DFT results

With HSE06, we obtain for a (001) slab of Ir2O2F3 (film thickness ~11 Å, plane indexed on the ordered lattice, Br replacing the outermost F atoms) (remark: doubtful) an electron affinity of 6.1 eV.